{"compound": "splitting of chemisorbed or physisorbed AlH(CH₃)₂I into AlH(CH₃)I* + CH₃* on aluminum-terminated θ-CuAl₂(001)", "method": "harmonic transition-state theory on RPBE//rev-vdW-DF2", "lg(k_fwd/s⁻¹) at 200 °C": 3.8, "lg(k_fwd/s⁻¹) at 300 °C": 5.1, "lg(k_fwd/s⁻¹) at 400 °C": 6.0, "log10 of the reverse rate constant in s⁻¹ at 300 °C, per site at unit coverages": 3.3}
{"compound": "Co(0001) surface reaction H* + Zn(C₂H₅)* → C₂H₆* + Zn*", "method": "harmonic transition-state theory on rev-vdW-DF2", "remark": "this method missed its lab check on barriers", "200 °C forward rate constant per site at unit coverages, log10(k/s⁻¹)": -2.6, "300 °C forward rate constant per site at unit coverages, log10(k/s⁻¹)": 0.1, "400 °C forward rate constant per site at unit coverages, log10(k/s⁻¹)": 2.1, "log10 of the reverse rate constant in s⁻¹ at 300 °C, per site at unit coverages": -0.5}